Relaxed structures from a DFT study of these cases:
- a 2-atom Nb cluster on hydroxylated monoclinic HfO2(-111), with 2.3 terminal OH and 2.3 bridging OH per nm²
- a single Nb adatom on hydroxylated monoclinic HfO2(-111), with 2.3 terminal OH and 2.3 bridging OH per nm²
- a 3-atom Nb cluster on hydroxylated monoclinic HfO2(-111), with 2.3 terminal OH and 2.3 bridging OH per nm²
- a 4-atom Nb cluster on hydroxylated monoclinic HfO2(-111), with 2.3 terminal OH and 2.3 bridging OH per nm²
- a 5-atom Nb cluster on hydroxylated monoclinic HfO2(-111), with 2.3 terminal OH and 2.3 bridging OH per nm²
- a 6-atom Nb cluster on hydroxylated monoclinic HfO2(-111), with 2.3 terminal OH and 2.3 bridging OH per nm²

They can include metastable forms and reference structures, such as a clean host or a free molecule. Learned potentials proposed many of the starting structures, and made any amorphous part.

A slab (H12Hf36Nb3O78, net moment 1 μB), relaxed in r2SCAN+rVV10 with the first 45 atoms held:
129
Lattice="11.8704 0 0 -4.9449 11.0328 0 0 0 29.8" pbc="T T F"
H 5.752 0.768 2.002
H 0.146 4.445 2.002
H 6.412 8.123 2.002
O 6.536 0.736 2.554
O 0.931 4.414 2.554
O 7.197 8.091 2.554
H 7.313 2.318 2.788
H 1.708 5.995 2.788
H -3.897 9.673 2.788
O 7.826 3.063 3.194
O 2.221 6.74 3.194
O -3.384 10.418 3.194
O 10.59 0.437 3.717
O 4.985 4.115 3.717
O -0.62 7.792 3.717
O 4.18 0.523 3.891
O -1.425 4.201 3.891
O 4.84 7.878 3.891
O 1.743 1.993 4.308
Hf 9.5 2.306 4.263
O 8.008 5.67 4.308
Hf 3.895 5.984 4.263
O 2.403 9.348 4.308
Hf -1.71 9.662 4.263
Hf 6.26 0.164 4.484
O 8.253 0.694 4.527
Hf 3.756 2.563 4.467
Hf 0.655 3.842 4.484
O 2.648 4.372 4.527
Hf -1.849 6.241 4.467
Hf 6.92 7.519 4.484
O -2.957 8.05 4.527
Hf 4.416 9.918 4.467
Hf 0.508 0.409 4.787
Hf 6.773 4.087 4.787
Hf 1.168 7.764 4.787
O 5.818 2.115 5.187
O 0.212 5.793 5.187
O 6.478 9.47 5.187
O -0.556 2.245 5.378
O 5.71 5.923 5.378
O 0.105 9.6 5.378
O 8.502 3.201 5.728
O 2.897 6.879 5.728
O -2.708 10.556 5.728
O 3.692 2.769 6.437
O -1.894 6.458 6.435
O 4.364 10.121 6.429
O 6.606 0.15 6.778
O 1.014 3.834 6.799
O 7.27 7.506 6.798
O 0.214 0.305 6.941
O 6.469 3.978 6.946
O 0.857 7.643 6.945
Hf 5.487 1.982 7.285
Hf -0.108 5.661 7.301
Hf 6.153 9.33 7.295
Hf -0.27 2.284 7.54
Hf 0.385 9.632 7.534
O 4.224 0.409 7.62
O -1.382 4.093 7.597
Hf 5.985 5.958 7.595
O 4.888 7.766 7.619
O 9.628 1.686 7.681
Hf 8.509 3.504 7.745
O 4.007 5.348 7.671
O -1.587 9.033 7.694
Hf 2.914 7.159 7.756
Hf -2.698 10.848 7.755
Hf 8.361 0.123 7.962
Hf 2.75 3.797 8.012
Hf -2.857 7.467 7.987
O 8.04 5.485 8.339
O 2.421 9.148 8.316
O 1.772 1.794 8.372
O 7.231 1.953 8.493
O -3.979 9.314 8.515
O 1.627 5.632 8.557
O 4.545 2.987 8.845
O 5.211 10.364 8.834
O -1.077 6.631 8.865
O -0.251 2.607 9.567
O 5.944 6.142 9.625
O 0.374 9.889 9.579
O 8.799 3.514 9.896
O 3.244 7.212 9.903
O -2.4 10.881 9.943
O 3.078 11.018 10.04
O 2.448 3.683 10.124
O -3.184 7.355 10.085
Hf 2.121 9.021 10.439
Hf 1.472 1.7 10.51
Hf 7.699 5.352 10.485
O 5.59 1.347 10.751
Hf 7.593 1.912 10.779
Hf 4.524 3.163 10.803
Hf -1.138 6.884 10.82
O 6.215 8.787 10.825
Hf -3.646 9.281 10.82
Hf 5.16 10.618 10.79
O 0.031 5.095 10.912
Hf 2.01 5.667 10.872
O 0.858 7.465 10.922
O 0.241 0.117 10.951
Hf -1.279 3.487 11.024
O 6.522 3.724 11.016
Hf -0.612 10.787 11.052
Hf 4.974 7.196 11.207
O 9.648 1.589 11.384
O -1.555 8.918 11.436
O 4.12 5.148 11.498
O -2.349 5.322 11.541
O 3.252 1.666 11.609
O 3.864 9.167 11.601
O 0.324 2.633 12.114
O 6.82 6.38 12.057
O 1.111 10.028 12.146
H 7.307 7.095 12.523
H 1.61 10.842 12.46
H 0.768 3.378 12.576
O 7.321 1.258 12.703
H 2.433 3.816 12.817
O -3.89 8.773 12.777
O 1.904 4.634 12.86
H 8.109 1.221 13.252
Nb 2.886 8.211 13.309
H -3.082 8.76 13.297
Nb 3.613 5.853 13.522
Nb 4.828 7.733 14.559

A slab (H12Hf36Nb3O78, net moment 1 μB), relaxed in r2SCAN+rVV10 with the first 45 atoms held:
129
Lattice="11.8704 0 0 -4.9449 11.0328 0 0 0 29.8" pbc="T T F"
H 5.752 0.768 2.002
H 0.146 4.445 2.002
H 6.412 8.123 2.002
O 6.536 0.736 2.554
O 0.931 4.414 2.554
O 7.197 8.091 2.554
H 7.313 2.318 2.788
H 1.708 5.995 2.788
H -3.897 9.673 2.788
O 7.826 3.063 3.194
O 2.221 6.74 3.194
O -3.384 10.418 3.194
O 10.59 0.437 3.717
O 4.985 4.115 3.717
O -0.62 7.792 3.717
O 4.18 0.523 3.891
O -1.425 4.201 3.891
O 4.84 7.878 3.891
O 1.743 1.993 4.308
Hf 9.5 2.306 4.263
O 8.008 5.67 4.308
Hf 3.895 5.984 4.263
O 2.403 9.348 4.308
Hf -1.71 9.662 4.263
Hf 6.26 0.164 4.484
O 8.253 0.694 4.527
Hf 3.756 2.563 4.467
Hf 0.655 3.842 4.484
O 2.648 4.372 4.527
Hf -1.849 6.241 4.467
Hf 6.92 7.519 4.484
O -2.957 8.05 4.527
Hf 4.416 9.918 4.467
Hf 0.508 0.409 4.787
Hf 6.773 4.087 4.787
Hf 1.168 7.764 4.787
O 5.818 2.115 5.187
O 0.212 5.793 5.187
O 6.478 9.47 5.187
O -0.556 2.245 5.378
O 5.71 5.923 5.378
O 0.105 9.6 5.378
O 8.502 3.201 5.728
O 2.897 6.879 5.728
O -2.708 10.556 5.728
O 3.701 2.78 6.434
O -1.906 6.468 6.435
O 4.368 10.129 6.426
O 6.613 0.154 6.789
O 1.017 3.84 6.795
O 7.288 7.496 6.804
O 0.207 0.304 6.944
O 6.468 3.979 6.939
O 0.866 7.658 6.954
Hf 5.49 1.978 7.29
Hf -0.129 5.673 7.309
Hf 6.167 9.325 7.287
Hf -0.263 2.29 7.542
Hf 6 5.961 7.548
O 4.22 0.416 7.592
O -1.39 4.083 7.553
O 4.886 7.766 7.585
Hf 0.39 9.644 7.589
O 9.637 1.679 7.705
Hf 8.516 3.499 7.742
O 4.016 5.361 7.681
Hf 2.91 7.179 7.736
O -1.57 9.034 7.732
Hf -2.691 10.85 7.753
Hf 8.366 0.118 7.966
Hf 2.755 3.802 7.987
Hf -2.823 7.454 8.037
O 1.773 1.806 8.341
O 2.447 9.158 8.336
O 8.025 5.465 8.357
O 7.23 1.957 8.507
O 1.631 5.64 8.538
O -3.963 9.309 8.497
O 5.19 10.31 8.836
O 4.542 2.99 8.851
O -1.093 6.573 8.877
O -0.231 2.671 9.571
O 5.979 6.236 9.589
O 0.434 9.988 9.608
O 8.828 3.515 9.889
O 3.255 7.219 9.896
O -2.384 10.943 9.942
O 8.054 0.009 10.067
O 2.425 3.692 10.104
O -3.221 7.314 10.146
Hf 1.498 1.703 10.477
Hf 7.751 5.357 10.489
Hf 2.144 9.052 10.46
O 0.193 0.151 10.806
O 5.614 1.426 10.818
Hf 7.601 1.954 10.757
Hf 4.506 3.222 10.81
Hf 2.034 5.677 10.759
O 0.895 7.486 10.793
O 6.263 8.758 10.812
Hf -3.647 9.351 10.777
Hf 5.142 10.579 10.787
Hf -1.118 6.833 10.944
O 6.524 3.784 10.992
Hf -1.256 3.459 11.067
O 0.097 5.065 11.071
Hf 5.011 7.169 11.055
Hf -0.611 10.878 11.144
O -1.519 8.917 11.169
O 9.667 1.592 11.407
O 4.054 5.224 11.41
O 3.256 1.722 11.589
O 9.506 5.232 11.568
O 3.931 9.027 11.56
O 0.385 2.567 12.14
O 6.673 6.359 12.136
O 1.28 10.156 12.108
H 1.806 11.013 12.392
H 7.206 7.018 12.607
O 7.366 1.292 12.713
O -3.607 9.305 12.747
H 0.89 3.078 12.778
O 2.112 6.247 12.827
H 8.199 1.219 13.189
H 2.874 5.87 13.279
Nb -1.806 8.646 13.269
Nb 0.356 7.187 13.726
Nb 0.431 9.566 13.981
H -1.45 7.174 14.438

A slab (H12Hf36Nb3O78, net moment 1 μB), relaxed in r2SCAN+rVV10 with the first 45 atoms held:
129
Lattice="11.8704 0 0 -4.9449 11.0328 0 0 0 29.8" pbc="T T F"
H 5.752 0.768 2.002
H 0.146 4.445 2.002
H 6.412 8.123 2.002
O 6.536 0.736 2.554
O 0.931 4.414 2.554
O 7.197 8.091 2.554
H 7.313 2.318 2.788
H 1.708 5.995 2.788
H -3.897 9.673 2.788
O 7.826 3.063 3.194
O 2.221 6.74 3.194
O -3.384 10.418 3.194
O 10.59 0.437 3.717
O 4.985 4.115 3.717
O -0.62 7.792 3.717
O 4.18 0.523 3.891
O -1.425 4.201 3.891
O 4.84 7.878 3.891
O 1.743 1.993 4.308
Hf 9.5 2.306 4.263
O 8.008 5.67 4.308
Hf 3.895 5.984 4.263
O 2.403 9.348 4.308
Hf -1.71 9.662 4.263
Hf 6.26 0.164 4.484
O 8.253 0.694 4.527
Hf 3.756 2.563 4.467
Hf 0.655 3.842 4.484
O 2.648 4.372 4.527
Hf -1.849 6.241 4.467
Hf 6.92 7.519 4.484
O -2.957 8.05 4.527
Hf 4.416 9.918 4.467
Hf 0.508 0.409 4.787
Hf 6.773 4.087 4.787
Hf 1.168 7.764 4.787
O 5.818 2.115 5.187
O 0.212 5.793 5.187
O 6.478 9.47 5.187
O -0.556 2.245 5.378
O 5.71 5.923 5.378
O 0.105 9.6 5.378
O 8.502 3.201 5.728
O 2.897 6.879 5.728
O -2.708 10.556 5.728
O 3.697 2.764 6.432
O -1.916 6.445 6.434
O 4.364 10.113 6.434
O 6.611 0.141 6.8
O 1.008 3.83 6.788
O 7.28 7.51 6.804
O 0.209 0.293 6.945
O 6.463 3.975 6.931
O 0.872 7.665 6.949
Hf 5.49 1.974 7.292
Hf -0.13 5.667 7.308
Hf 6.16 9.329 7.293
Hf -0.266 2.277 7.546
Hf 5.994 5.958 7.538
O 4.228 0.412 7.624
O -1.382 4.081 7.608
O 4.883 7.771 7.619
Hf 0.389 9.635 7.618
O 9.624 1.673 7.673
Hf 8.514 3.487 7.733
O 4.014 5.365 7.676
Hf 2.899 7.184 7.742
O -1.585 9.042 7.704
Hf -2.685 10.86 7.756
Hf 8.362 0.109 7.979
Hf 2.753 3.796 7.971
Hf -2.819 7.456 8.017
O 1.771 1.81 8.341
O 8.021 5.456 8.338
O 2.446 9.15 8.376
O 7.227 1.955 8.502
O 1.628 5.638 8.514
O -3.964 9.308 8.537
O 4.548 3.007 8.839
O -1.064 6.652 8.845
O 5.219 10.347 8.844
O -0.279 2.523 9.582
O 5.97 6.211 9.576
O 0.403 9.895 9.65
O 8.796 3.51 9.885
O 3.177 7.192 9.93
O -2.416 10.944 9.929
O 8.05 0.006 10.071
O 2.415 3.671 10.077
O -3.241 7.276 10.116
Hf 1.483 1.681 10.502
Hf 7.738 5.342 10.459
Hf 2.107 9.057 10.537
Hf -3.653 9.328 10.733
O 5.603 1.45 10.813
Hf 7.584 1.954 10.761
Hf 4.497 3.218 10.801
O 0.007 5.02 10.794
Hf 1.99 5.602 10.755
O 6.259 8.722 10.762
Hf 5.141 10.573 10.8
Hf -1.183 6.793 10.912
O 0.219 0.096 10.994
Hf -1.275 3.434 11.048
O 6.511 3.801 11.032
Hf 4.97 7.16 11.01
O 0.877 7.427 11.034
O -1.581 8.888 11.118
Hf -0.648 10.875 11.196
O 9.655 1.567 11.409
O 4.03 5.245 11.434
O 3.946 9.027 11.549
O 3.247 1.746 11.576
O 9.47 5.217 11.589
O 0.398 2.663 12.134
O 1.368 10.306 12.085
O 6.606 6.346 12.156
H 6.795 0.141 12.409
H 0.899 3.322 12.636
O -3.725 8.675 12.742
O 7.366 1.443 12.752
O 1.758 5.451 12.847
H 6.382 5.626 12.756
H 7.591 7.884 12.857
H 8.197 1.351 13.228
Nb -1.621 8.936 13.223
H 2.608 5.359 13.29
Nb 0.383 7.229 13.323
Nb 0.768 9.435 13.919

A slab (H12Hf36Nb3O78, net moment 1 μB), relaxed in r2SCAN+rVV10 with the first 45 atoms held:
129
Lattice="11.8704 0 0 -4.9449 11.0328 0 0 0 29.8" pbc="T T F"
H 5.752 0.768 2.002
H 0.146 4.445 2.002
H 6.412 8.123 2.002
O 6.536 0.736 2.554
O 0.931 4.414 2.554
O 7.197 8.091 2.554
H 7.313 2.318 2.788
H 1.708 5.995 2.788
H -3.897 9.673 2.788
O 7.826 3.063 3.194
O 2.221 6.74 3.194
O -3.384 10.418 3.194
O 10.59 0.437 3.717
O 4.985 4.115 3.717
O -0.62 7.792 3.717
O 4.18 0.523 3.891
O -1.425 4.201 3.891
O 4.84 7.878 3.891
O 1.743 1.993 4.308
Hf 9.5 2.306 4.263
O 8.008 5.67 4.308
Hf 3.895 5.984 4.263
O 2.403 9.348 4.308
Hf -1.71 9.662 4.263
Hf 6.26 0.164 4.484
O 8.253 0.694 4.527
Hf 3.756 2.563 4.467
Hf 0.655 3.842 4.484
O 2.648 4.372 4.527
Hf -1.849 6.241 4.467
Hf 6.92 7.519 4.484
O -2.957 8.05 4.527
Hf 4.416 9.918 4.467
Hf 0.508 0.409 4.787
Hf 6.773 4.087 4.787
Hf 1.168 7.764 4.787
O 5.818 2.115 5.187
O 0.212 5.793 5.187
O 6.478 9.47 5.187
O -0.556 2.245 5.378
O 5.71 5.923 5.378
O 0.105 9.6 5.378
O 8.502 3.201 5.728
O 2.897 6.879 5.728
O -2.708 10.556 5.728
O 3.698 2.757 6.426
O -1.911 6.444 6.439
O 4.369 10.135 6.436
O 6.612 0.138 6.793
O 1.001 3.831 6.775
O 7.277 7.517 6.798
O 0.2 0.292 6.947
O 6.472 3.98 6.932
O 0.861 7.654 6.943
Hf 5.496 1.968 7.286
Hf -0.119 5.657 7.293
Hf 6.153 9.339 7.304
Hf 5.992 5.96 7.532
O 4.232 0.41 7.64
Hf -0.259 2.273 7.551
O -1.378 4.086 7.631
O 4.878 7.772 7.594
Hf 0.382 9.628 7.585
O 9.639 1.671 7.702
Hf 8.513 3.488 7.745
O 4.016 5.367 7.671
Hf 2.901 7.179 7.749
O -1.603 9.036 7.67
Hf -2.699 10.857 7.765
Hf 8.361 0.107 7.988
Hf 2.748 3.799 7.96
Hf -2.849 7.479 7.994
O 1.781 1.801 8.325
O 8.031 5.469 8.348
O 2.429 9.155 8.355
O 7.241 1.947 8.487
O 1.62 5.629 8.499
O -3.981 9.322 8.552
O 4.564 3.038 8.804
O -1.054 6.681 8.857
O 5.193 10.304 8.878
O -0.237 2.551 9.59
O 5.988 6.262 9.559
O 0.318 9.768 9.62
O 8.798 3.507 9.91
O 3.179 7.182 9.914
O -2.384 10.934 9.941
O 2.427 3.671 10.051
O -3.162 7.338 10.094
O 3.069 11.007 10.09
Hf 1.505 1.716 10.53
Hf 7.742 5.368 10.486
Hf 2.078 9.012 10.507
O 5.596 1.412 10.705
Hf 4.562 3.303 10.745
O -0.024 5.051 10.742
Hf 7.577 1.913 10.803
Hf 1.97 5.592 10.793
Hf -1.117 6.86 10.822
Hf -3.634 9.285 10.839
Hf 5.08 10.547 10.845
O 0.179 0.144 10.939
O 6.268 8.765 10.931
Hf -1.292 3.462 11.009
O 6.532 3.781 10.958
Hf 4.991 7.136 11.043
O 0.888 7.41 11.06
Hf -0.616 10.886 11.13
O 9.658 1.554 11.413
O 4.044 5.263 11.411
O -1.585 8.903 11.53
O 3.359 1.855 11.587
O -2.352 5.322 11.562
O 3.888 8.98 11.569
O 6.623 6.264 12.068
O 1.135 10.061 12.071
O 0.307 2.712 12.192
H 7.268 6.916 12.483
H 1.613 10.778 12.548
H 0.843 3.479 12.564
O 7.29 1.404 12.742
O 1.687 4.917 12.709
O 8.188 8.104 12.806
Nb 0.677 0.303 13.083
H 8.057 1.403 13.321
H 2.474 4.871 13.258
H 7.499 8.5 13.37
Nb -2.292 9.777 13.418
Nb 2.767 1.234 13.507

A slab (H12Hf36Nb3O78, net moment 1 μB), relaxed in r2SCAN+rVV10 with the first 45 atoms held:
129
Lattice="11.8704 0 0 -4.9449 11.0328 0 0 0 29.8" pbc="T T F"
H 5.752 0.768 2.002
H 0.146 4.445 2.002
H 6.412 8.123 2.002
O 6.536 0.736 2.554
O 0.931 4.414 2.554
O 7.197 8.091 2.554
H 7.313 2.318 2.788
H 1.708 5.995 2.788
H -3.897 9.673 2.788
O 7.826 3.063 3.194
O 2.221 6.74 3.194
O -3.384 10.418 3.194
O 10.59 0.437 3.717
O 4.985 4.115 3.717
O -0.62 7.792 3.717
O 4.18 0.523 3.891
O -1.425 4.201 3.891
O 4.84 7.878 3.891
O 1.743 1.993 4.308
Hf 9.5 2.306 4.263
O 8.008 5.67 4.308
Hf 3.895 5.984 4.263
O 2.403 9.348 4.308
Hf -1.71 9.662 4.263
Hf 6.26 0.164 4.484
O 8.253 0.694 4.527
Hf 3.756 2.563 4.467
Hf 0.655 3.842 4.484
O 2.648 4.372 4.527
Hf -1.849 6.241 4.467
Hf 6.92 7.519 4.484
O -2.957 8.05 4.527
Hf 4.416 9.918 4.467
Hf 0.508 0.409 4.787
Hf 6.773 4.087 4.787
Hf 1.168 7.764 4.787
O 5.818 2.115 5.187
O 0.212 5.793 5.187
O 6.478 9.47 5.187
O -0.556 2.245 5.378
O 5.71 5.923 5.378
O 0.105 9.6 5.378
O 8.502 3.201 5.728
O 2.897 6.879 5.728
O -2.708 10.556 5.728
O 3.698 2.787 6.44
O -1.882 6.459 6.424
O 4.363 10.147 6.434
O 6.619 0.168 6.795
O 1.029 3.829 6.816
O 7.271 7.517 6.782
O 0.2 0.301 6.937
O 6.464 3.975 6.954
O 0.87 7.652 6.951
Hf 5.469 2 7.325
Hf -0.097 5.644 7.288
Hf 6.147 9.339 7.29
Hf -0.264 2.286 7.549
Hf 0.398 9.651 7.54
O 4.21 0.403 7.556
O -1.382 4.085 7.571
Hf 5.984 5.969 7.579
O 4.873 7.775 7.567
O 9.626 1.681 7.687
Hf 8.513 3.488 7.732
O 4.021 5.361 7.721
O -1.567 9.028 7.707
Hf -2.697 10.85 7.746
Hf 2.917 7.182 7.75
Hf -2.843 7.478 7.946
Hf 8.355 0.128 7.992
Hf 2.799 3.763 8.051
O 8.061 5.482 8.28
O 2.432 9.173 8.331
O 1.751 1.777 8.359
O 7.232 1.961 8.55
O 1.638 5.635 8.547
O -3.984 9.31 8.506
O -1.082 6.589 8.845
O 4.509 2.901 8.899
O 5.19 10.337 8.859
O -0.284 2.588 9.592
O 6.029 6.311 9.587
O 0.43 10.038 9.567
O 8.846 3.535 9.891
O 3.237 7.286 9.92
O -2.386 10.852 9.893
O -3.149 7.363 10.039
O 8.024 0.015 10.116
O 2.367 3.623 10.148
Hf 7.778 5.404 10.378
Hf 1.484 1.661 10.491
Hf 2.16 9.067 10.462
Hf 1.984 5.67 10.718
O 0.853 7.509 10.739
Hf 7.621 2 10.789
O 6.477 3.834 10.823
Hf -1.115 6.901 10.789
O 6.261 8.762 10.825
Hf -3.62 9.284 10.773
Hf 5.158 10.568 10.819
O 0.247 0.087 10.976
Hf 4.462 3.169 11.02
O 0.036 5.081 10.956
O 5.687 1.383 11.078
Hf -1.264 3.476 11.068
O 4.054 5.272 11.132
Hf -0.602 10.811 11.069
Hf 4.983 7.187 11.18
O 9.643 1.549 11.417
O -1.541 8.927 11.409
O -2.337 5.342 11.531
O 3.219 1.531 11.587
O 3.906 9.066 11.601
O 6.915 6.41 12.034
O 0.381 2.608 12.14
O 1.041 9.895 12.147
H 7.383 7.233 12.461
H 0.945 3.186 12.67
O 8.007 8.579 12.705
O 7.636 2.623 12.837
O 2.035 6.119 12.769
H 1.54 10.451 12.754
Nb 6.563 4.543 13.103
H 1.74 6.932 13.187
H -3.073 8.522 13.248
Nb 3.77 4.907 13.309
H 8.269 2.229 13.442
Nb 5.299 5.533 14.819

A slab (H12Hf36Nb3O78, net moment 1 μB), relaxed in r2SCAN+rVV10 with the first 45 atoms held:
129
Lattice="11.8704 0 0 -4.9449 11.0328 0 0 0 29.8" pbc="T T F"
H 5.752 0.768 2.002
H 0.146 4.445 2.002
H 6.412 8.123 2.002
O 6.536 0.736 2.554
O 0.931 4.414 2.554
O 7.197 8.091 2.554
H 7.313 2.318 2.788
H 1.708 5.995 2.788
H -3.897 9.673 2.788
O 7.826 3.063 3.194
O 2.221 6.74 3.194
O -3.384 10.418 3.194
O 10.59 0.437 3.717
O 4.985 4.115 3.717
O -0.62 7.792 3.717
O 4.18 0.523 3.891
O -1.425 4.201 3.891
O 4.84 7.878 3.891
O 1.743 1.993 4.308
Hf 9.5 2.306 4.263
O 8.008 5.67 4.308
Hf 3.895 5.984 4.263
O 2.403 9.348 4.308
Hf -1.71 9.662 4.263
Hf 6.26 0.164 4.484
O 8.253 0.694 4.527
Hf 3.756 2.563 4.467
Hf 0.655 3.842 4.484
O 2.648 4.372 4.527
Hf -1.849 6.241 4.467
Hf 6.92 7.519 4.484
O -2.957 8.05 4.527
Hf 4.416 9.918 4.467
Hf 0.508 0.409 4.787
Hf 6.773 4.087 4.787
Hf 1.168 7.764 4.787
O 5.818 2.115 5.187
O 0.212 5.793 5.187
O 6.478 9.47 5.187
O -0.556 2.245 5.378
O 5.71 5.923 5.378
O 0.105 9.6 5.378
O 8.502 3.201 5.728
O 2.897 6.879 5.728
O -2.708 10.556 5.728
O 3.697 2.791 6.437
O -1.893 6.475 6.437
O 4.373 10.135 6.436
O 6.613 0.164 6.782
O 1.018 3.832 6.791
O 7.28 7.51 6.805
O 0.212 0.299 6.95
O 6.47 3.982 6.941
O 0.849 7.651 6.943
Hf 5.485 1.988 7.288
Hf -0.111 5.653 7.299
Hf 6.148 9.332 7.309
Hf -0.261 2.286 7.549
Hf 0.389 9.645 7.533
O 4.212 0.415 7.581
O -1.381 4.083 7.565
Hf 5.993 5.956 7.564
O 4.884 7.765 7.61
O 9.647 1.676 7.718
Hf 8.517 3.494 7.744
O 4.012 5.362 7.684
Hf 2.89 7.176 7.738
O -1.584 9.025 7.718
Hf -2.697 10.845 7.752
Hf 8.364 0.121 7.986
Hf 2.745 3.819 8.019
Hf -2.854 7.456 8.005
O 8.08 5.47 8.331
O 2.416 9.173 8.307
O 1.774 1.796 8.359
O 7.231 1.968 8.497
O 1.612 5.632 8.531
O -3.979 9.303 8.548
O 4.53 2.989 8.852
O -1.099 6.577 8.895
O 5.204 10.293 8.887
O -0.232 2.673 9.58
O 6.049 6.17 9.577
O 0.383 9.957 9.562
O 3.192 7.236 9.828
O 8.819 3.531 9.914
O -2.361 10.894 9.924
O 8.038 0.029 10.056
O 2.405 3.691 10.139
O -3.202 7.348 10.137
Hf 1.507 1.71 10.486
Hf 7.746 5.338 10.473
Hf 2.108 9.051 10.451
O 0.253 0.131 10.838
O 5.61 1.384 10.768
Hf 7.6 1.932 10.811
Hf 4.495 3.2 10.806
Hf -1.115 6.884 10.845
O 0.842 7.493 10.829
Hf -3.575 9.324 10.801
Hf 2.054 5.738 10.903
Hf 5.171 10.651 10.858
Hf 4.904 7.148 11.023
Hf -1.244 3.501 11.063
O 6.527 3.759 11.051
O 0.085 5.106 11.085
O 6.29 8.769 11.05
Hf -0.576 10.831 11.058
O 4.078 5.171 11.319
O 9.684 1.619 11.412
O -1.547 8.917 11.411
O 3.872 9.162 11.507
O 3.265 1.662 11.597
O -2.34 5.313 11.564
O 0.387 2.587 12.133
O 1.105 10.034 12.118
O 6.701 6.287 12.163
H 1.624 10.81 12.49
O 7.344 1.251 12.716
H 0.876 3.078 12.798
H 6.366 5.597 12.752
O -3.768 9.27 12.883
O 2.077 6.125 13.029
Nb 3.275 7.955 13.189
H 8.122 1.139 13.271
Nb 6.176 8.229 13.348
H -2.991 9.294 13.446
H 2.462 5.497 13.65
Nb 4.703 8.22 15.01

A slab (H12Hf36Nb3O78, net moment 1 μB), relaxed in r2SCAN+rVV10 with the first 45 atoms held:
129
Lattice="11.8704 0 0 -4.9449 11.0328 0 0 0 29.8" pbc="T T F"
H 5.752 0.768 2.002
H 0.146 4.445 2.002
H 6.412 8.123 2.002
O 6.536 0.736 2.554
O 0.931 4.414 2.554
O 7.197 8.091 2.554
H 7.313 2.318 2.788
H 1.708 5.995 2.788
H -3.897 9.673 2.788
O 7.826 3.063 3.194
O 2.221 6.74 3.194
O -3.384 10.418 3.194
O 10.59 0.437 3.717
O 4.985 4.115 3.717
O -0.62 7.792 3.717
O 4.18 0.523 3.891
O -1.425 4.201 3.891
O 4.84 7.878 3.891
O 1.743 1.993 4.308
Hf 9.5 2.306 4.263
O 8.008 5.67 4.308
Hf 3.895 5.984 4.263
O 2.403 9.348 4.308
Hf -1.71 9.662 4.263
Hf 6.26 0.164 4.484
O 8.253 0.694 4.527
Hf 3.756 2.563 4.467
Hf 0.655 3.842 4.484
O 2.648 4.372 4.527
Hf -1.849 6.241 4.467
Hf 6.92 7.519 4.484
O -2.957 8.05 4.527
Hf 4.416 9.918 4.467
Hf 0.508 0.409 4.787
Hf 6.773 4.087 4.787
Hf 1.168 7.764 4.787
O 5.818 2.115 5.187
O 0.212 5.793 5.187
O 6.478 9.47 5.187
O -0.556 2.245 5.378
O 5.71 5.923 5.378
O 0.105 9.6 5.378
O 8.502 3.201 5.728
O 2.897 6.879 5.728
O -2.708 10.556 5.728
O 3.702 2.782 6.434
O -1.904 6.472 6.437
O 4.371 10.133 6.426
O 6.614 0.157 6.787
O 1.016 3.841 6.794
O 7.288 7.496 6.804
O 0.206 0.304 6.943
O 6.468 3.979 6.937
O 0.866 7.658 6.952
Hf 5.487 1.979 7.29
Hf -0.131 5.672 7.31
Hf 6.167 9.325 7.288
Hf -0.265 2.291 7.541
O -1.392 4.082 7.545
Hf 5.998 5.962 7.549
O 4.218 0.416 7.587
O 4.885 7.765 7.578
Hf 0.389 9.645 7.588
O 9.638 1.678 7.71
Hf 8.516 3.501 7.741
O 4.016 5.362 7.683
Hf 2.909 7.18 7.736
O -1.57 9.033 7.736
Hf -2.692 10.851 7.753
Hf 8.366 0.117 7.964
Hf 2.754 3.802 7.987
Hf -2.824 7.455 8.039
O 1.77 1.807 8.341
O 2.446 9.159 8.333
O 8.022 5.465 8.358
O 7.228 1.958 8.508
O 1.63 5.64 8.541
O -3.965 9.31 8.497
O 5.185 10.297 8.837
O 4.54 2.99 8.85
O -1.1 6.564 8.879
O -0.23 2.687 9.57
O 5.981 6.247 9.591
O 0.435 9.998 9.603
O 8.828 3.516 9.887
O 3.26 7.22 9.892
O -2.38 10.944 9.94
O 8.056 0.011 10.064
O 2.425 3.693 10.102
O -3.223 7.318 10.151
Hf 1.498 1.706 10.476
Hf 7.752 5.359 10.489
Hf 2.143 9.055 10.457
Hf 7.6 1.955 10.748
O 0.19 0.157 10.781
O 5.613 1.429 10.818
Hf 4.504 3.225 10.81
Hf 2.034 5.681 10.755
O 0.893 7.489 10.768
O 6.267 8.762 10.842
Hf -3.642 9.358 10.781
Hf 5.142 10.581 10.786
Hf -1.117 6.838 10.947
O 6.522 3.785 10.988
Hf -1.257 3.459 11.069
O 0.103 5.069 11.093
Hf 5.008 7.171 11.058
Hf -0.61 10.881 11.142
O -1.513 8.915 11.169
O 9.665 1.595 11.406
O 4.05 5.223 11.411
O 3.255 1.723 11.589
O 9.505 5.232 11.567
O 3.927 9.03 11.556
O 0.382 2.558 12.14
O 6.667 6.348 12.139
O 1.277 10.156 12.102
H 1.81 11.019 12.389
H 7.201 6.989 12.629
O 7.364 1.271 12.705
O -3.577 9.382 12.747
H 0.883 3.065 12.785
O 2.129 6.305 12.815
H 8.2 1.191 13.174
H 2.87 5.903 13.28
Nb -1.803 8.653 13.274
Nb 0.366 7.198 13.74
Nb 0.421 9.583 13.976
H -1.449 7.175 14.434
